| crystal | space group | case | method | remark | surface energy σ [J/m²] |
|---|---|---|---|---|---|
| Sn2CuSb3(1 3 -1) surface | Cc | - | RPBE | - | 0.34 |
| Cu10MgSr(0 1 0) surface | Pmmm | - | DFT-r2SCAN | - | 1.29 |
| Co3Fe2Th(0 4 1) surface | Cmmm | - | DFT-r2SCAN | perhaps lowered by a distortion | 1.86 |
| Ni27YSi26(2 1 0) surface | Pm-3m | spin-unpolarized | DFT-r2SCAN | perhaps lowered by a distortion | 0.54 |
| AlIn15Sb16(0 1 0) surface | Cm | - | r²SCAN+rVV10 | - | 0.50 |
| SrPdCd4 | Pmma | (210) surface | DFT-r2SCAN | - | 0.76 |
| β-NaFeO2-type CdGeN2(1 2 0) surface | - | - | DFT-r2SCAN | - | 1.63 |
| Al12Th(1 0 0) surface | I4/mmm | - | DFT-r2SCAN | - | 1.01 |